Computed values

According to r²SCAN, YPt5Al2 (I4/mmm) has a C11 of 275 GPa, a C12 of 151 GPa, a C13 of 150 GPa, a C33 of 260 GPa, a C44 of 87.1 GPa and a C66 of 82.9 GPa.